Computed values

monoclinic Sc3AsTe in P2_1/m, La_Sc defect (12-fold site), 1 in 18 by optB88-vdW (remark: doubtful: it includes the strain energy of another functional's geometry) -> energy of substitution -0.13 eV
tetragonal Al2AuZr in P4/mmm, Hg_Al defect, 1 in 16 by DFT (PBEsol) (remark: doubtful) -> energy of substitution 0.82 eV
tetragonal GaCuMg2S4 in I-42m, Se_S defect, 1 in 16 by HSE06 hybrid DFT -> energy of substitution 0.33 eV
SrFe2OSe2 in Pmmn, Ba substituting for Sr, 1 in 4 by r2SCAN meta-GGA (remark: not the ground state) -> energy of substitution -0.02 eV
hexagonal TaB2, Ti_Ta defect, 1 in 8 by PET-OMat-S (machine-learned potential) -> energy of substitution -1.59 eV
tetragonal AgMg2BaGe in I4mm, Sn_Ge defect, 1 in 5 by PET-OMat-S (machine-learned potential) -> energy of substitution 0.04 eV
triclinic GeBiTe3 in P-1, As_Ge defect, 1 in 6 by r2SCAN+SOC (remark: doubtful: it includes the strain energy of another functional's geometry) -> energy of substitution -0.01 eV
cubic Al8Fe5 in I-43m, Ag_Fe defect (13-fold site), 1 in 10 by r2SCAN meta-GGA -> energy of substitution 1.00 eV
rhombohedral Pt2Te3 in R-3m, Ni_Pt defect (next to 6 Te), 1 in 16 by PET-OMat-S (machine-learned potential) -> energy of substitution 0.69 eV
orthorhombic WUB4 in Cmmm, Hf_U defect, 1 in 4 by DFT-LDA (remark: doubtful: it includes the strain energy of another functional's geometry) -> energy of substitution -0.47 eV
trigonal AlIn5N2As4 in P3m1, Si_As defect (site 1 of 4), 1 in 12 by PET-OMat-S (machine-learned potential) -> energy of substitution 1.26 eV
CaCrNiAs2 in I-4m2, Cu substituting for Cr, 1 in 5 by DFT (PBEsol) -> energy of substitution 0.07 eV